Calculated properties

orthorhombic Cs2PbO3 (space group Cmcm, no. 63) was studied in r2SCAN meta-GGA, where its E_f equals -1.36 eV per atom.

monoclinic ZrWS4 (space group Pc, no. 7) was studied in r2SCAN meta-GGA, where its E_f equals -0.97 eV per atom.

Within DFT (PBEsol), monoclinic Pb6C5Ge (space group Cm, no. 8) (remark: doubtful: it includes the strain energy of another functional's geometry) is found to have an E_f of 1.35 eV per atom.

Within DFT (PBEsol), rhombohedral Rb4PtPd (space group R-3m, no. 166) is found to have an E_f of 0.18 eV per atom.

Within DFT (PBEsol), rhombohedral PbB2SnO6 (space group R-3, no. 148) (remark: doubtful: it includes the strain energy of another functional's geometry) is found to have an E_f of -2.02 eV per atom.

Within DFT (PBEsol), rhombohedral Ga2AlBSb4 (space group R3m, no. 160) is found to have an E_f of 0.13 eV per atom.

Within r2SCAN meta-GGA, anatase hafnium oxide (remark: doubtful: it includes the strain energy of another functional's geometry) is found to have an E_f of -3.76 eV per atom. Measurements on HfO2 (monoclinic, P21/c) find a formation enthalpy of -1144.7 kJ/mol (298 K).

rhombohedral ZrTaCSi (space group R3m, no. 160) was studied in DFT-LDA (remark: doubtful: it includes the strain energy of another functional's geometry), where its E_f equals -0.59 eV per atom.